{"compound": "α-quartz GeO2", "space_group": "P3221", "method": "r2SCAN", "calculated lowest direct band-gap energy E_dir [eV]": 3.938, "measured": "band gap = 6.6 eV (hexagonal, quartz type)"}
{"compound": "Zr2TiGeO8", "space_group": "Pmmm", "system": "F_O center (next to 2 Ge and 1 Zr), 1 in 24", "method": "SevenNet-0 (machine-learned potential)", "energy of substitution [eV]": -0.78}